First-principles data

DFT (r2SCAN) predicts that the monoclinic Ba₄Ge₅O₂₂Ti₄(110) surface in C2/m has a surface energy of 1.1 J/m².

DFT (r2SCAN) predicts that rhombohedral O₂SnV in R3̄m has an average volume per atom of 14 Å³ per atom.

DFT (r2SCAN) predicts that hexagonal Ir₂Ru₃V in P6̄2m has a theoretical E_gap of 0.0 eV.

DFT (r2SCAN) predicts that hexagonal Ag₃₅La in P6̄m2 has a density of 10.12 g cm⁻³ and an energy relative to competing phases of 41 meV/atom.

DFT (r2SCAN) predicts that tetragonal CLiY in P4₂/mmc (spin-restricted) has an average volume per atom of 17 Å³ per atom.

hybrid DFT (HSE06) gives hafnon (HfO₄Si) a theoretical smallest valence-to-conduction band separation at the same k-point of 7.63 eV and a theoretical SOC-corrected band gap of 7.24 eV. When HfO4Si (amorphous) is measured, the band gap is 6.0 eV.

hybrid DFT (HSE06) predicts that cubic CuRh₂S₂Se₂ in F4̄3m has a theoretical E_gap of 0.0 eV.

HSE06+D3 predicts that triclinic ClF₂Ga in P1̄ has a theoretical smallest valence-to-conduction band separation at the same k-point of 4.74 eV, a theoretical SOC-corrected band gap of 4.57 eV, a density of 3.33 g cm⁻³ and an energy relative to competing phases of 23 meV/atom.

DFT (r2SCAN) predicts that orthorhombic ordered Rb₂SrTa₁.₅Nb₀.₅O₇ in Amm2 has an average volume per atom of 15 Å³ per atom.

DFT (r2SCAN) gives the orthorhombic N₂OZr₆(103) surface in Pnnm an E_vac − E_F of 3.2 eV.

DFT (r2SCAN) predicts that trigonal Fe₁₂KSb₆ in P3̄1m has a density of 7.05 g cm⁻³, an E_coh per atom of 3.79 eV/atom and a N(E_F) of 0.649 per eV per atom.

r²SCANh predicts that monoclinic AgO₄₈Ta₁₆Zn₇ in Cm has a ΔE_f of -2.7 eV/atom.